Crystal, Theory, d(Hf-C) to the leaving ligand in the reactant [Å], Overall Wiberg-Mayer bond order between the leaving ligand and the rest of the complex, k_rel (relaxed force constant) of the bond undergoing dissociation [N/m], Bader charge of the leaving ligand in the reactant [e], Electronic dissociation energy with fragments kept at their geometries in the reactant [kJ mol⁻¹]
gas-phase reaction HfEt3 → HfEt2 + Et, PBE0-D3(BJ), 2.184, 0.89, 175, -0.57, 330